DFT results

| Compound | Symmetry | Case | Method | Remark | Result | experiment |
|---|---|---|---|---|---|---|
| a free-standing (-111) film of 5 cation layers cut from monoclinic (P21/c) HfO2 | - | with 4 HF taken up on each face per 44 Å² cell | PBEsol on r2SCAN+rVV10 geometries | not checked against measurements | E_surf (mean of both faces, relative to the crystal and free HF at 0 K) -1.00 J m-2; E − E_ref (ref.: bulk monoclinic P21/c with isolated HF at 0 K) -273.1 meV per cation; [E(slab + n HF) − E(bare slab) − n E(HF)]/n -1.484 eV | - |
| freestanding (100)-oriented ZrO₂ thin film 4 cation layers thick, cut from the ferroelectric orthorhombic Pca2_1 phase | - | polar axis: c, adsorbed H₂O: 2 per face, cell area: 26 Å² | LDA on r2SCAN+rVV10 geometries | the same calculation in r2SCAN+rVV10 missed its lab check | E_surf (mean of both faces, relative to the crystal and free H2O at 0 K) -0.47 J m-2; [E(slab + n H₂O) − E(bare slab) − n E(H₂O)]/n -2.015 eV | - |
| antipolar o-Hf₀.₅Zr₀.₅O₂ (211) film (Pbca, freestanding, 3 cation layers thick) | - | clean slab, Hf and Zr on alternating planes, indexed to a 10.0 × 5.2 × 5.1 Å bulk cell | r2SCAN+rVV10 | not checked against measurements | E_surf (mean of both faces) 1.56 J m-2; energy above the bulk monoclinic (P21/c) polymorph 752.8 meV per cation; parent-crystal ΔE vs. bulk monoclinic (P21/c) 21.6 meV per cation; magnitude of the vacuum-level step across the film 0.01 eV | - |
| free-standing (100)-cut membrane of rutile-structured GeO₂ (P42/mnm) comprising 6 cationic layers | - | unpassivated | one-shot HSE06 on r2SCAN+rVV10 orbitals and geometries | not checked against measurements | E_surf (mean of both faces) 1.04 J m-2; formation energy from the bulk rutile polymorph (P42/mnm) 274.6 meV per cation | - |
| WAl₅(101̄2) surface | P6₃22, #182 | outer planes as cut: AlW/Al2/Al2/Al2 at depths of 0.0/0.5/1.0/1.5 Å | r2SCAN+rVV10//rev-vdW-DF2 | not checked against measurements | E_surf (at mid-range chemical potentials) 2.46 J m-2 | - |
| nickel monoaluminide(401) surface | Pm3̄m, #221 | miscut from aluminum-terminated (100), not reconstructed, second most favorable edge in PBEsol at the middle of the chemical potential range, most undercoordinated atom Al with 6 neighbors, 0.5 Al atoms per period above the bulk-plus-terrace count | r2SCAN+rVV10 on rescaled PBEsol geometries | not checked against measurements; may include a rearrangement that the flat terrace's cell can't make | E_surf (chemical potentials midway between the pure elements' limits) 2.56 J m-2 | - |
| a free-standing (100) film of 6 cation layers cut from θ (C2/m) Al2O3 | - | indexed on a 11.8 × 2.9 × 5.6 Å cell, 2×1 cell, with 2 HCl taken up on each face per 33 Å² cell | r2SCAN on r2SCAN+rVV10 geometries | not checked against measurements | E_surf (mean of both faces, relative to the crystal and free HCl at 0 K) 0.36 J m-2; relative energy (bulk R3̄c corundum plus free HCl at 0 K taken as zero) 115.4 meV per cation; energy of the crystal that it was cut from relative to the bulk α (corundum, R-3c) phase 54.6 meV per cation; [E(slab + n HCl) − E(bare slab) − n E(HCl)]/n -0.445 eV | - |
| a free-standing (111) film of 5 cation layers cut from cubic (fluorite, Fm-3m) CeO2 | - | with 1 × (O replaced by 2 F) on each face per 51 Å² cell | r2SCAN+rVV10 | not checked against measurements | E_surf (mean of both faces, relative to the crystal and free HF and H2O at 0 K) 0.53 J m-2; energy relative to the bulk cubic (fluorite, Fm-3m) phase and free HF and H2O at 0 K 167.1 meV per cation; total-energy change per oxygen atom of the bare film replaced by 2 F, with uptake of HF and release of H₂O (exothermic if negative) -1.689 eV; magnitude of the vacuum-level step across the film 0.00 eV; shift in bulk-based ionization potential from the bare-slab value (averaged over both surfaces) 1.16 eV | - |
| Rh₂Si(101) surface | Pnma, #62 | outer planes as cut: Si/Rh/Rh/Rh at depths of 0.0/0.2/0.5/0.7 Å, number 2 by rising energy of 2 such terminations, which differ deeper down, axes: 5.5 × 3.9 × 7.4 Å | optB88-vdW//rev-vdW-DF2 | not checked against measurements | E_surf 2.23 J m-2 | - |
| free-standing (101)-cut membrane of rutile-structured TiO₂ (P42/mnm) comprising 2 cationic layers | - | unpassivated | LDA on r2SCAN+rVV10 geometries | not checked against measurements | E_surf (mean of both faces) 1.23 J m-2; magnitude of the vacuum-level step across the film 0.00 eV | - |
| Ti | P63/mmc | (01-14) surface, unreconstructed, vicinal to (0001) | LDA on rescaled PBEsol geometries | not checked against measurements | E_surf 2.33 J m-2 | Ti (phase not stated): mean surface energy 1.69 J/m² (at the melting point) |
| free-standing (110) film of 7 cation layers cut from zinc blende (F-43m) GaN | - | indices defined for lattice constants 4.5, 4.5, 4.5 Å, nothing adsorbed | one-shot HSE06 on r2SCAN+rVV10 orbitals and geometries | not checked against measurements | E_surf (mean of both faces) 1.94 J m-2; total energy with respect to the bulk wurtzite structure (space group P63mc) 512.9 meV per cation; energy of the crystal that it was cut from relative to the bulk wurtzite (P63mc) phase 17.9 meV per cation | - |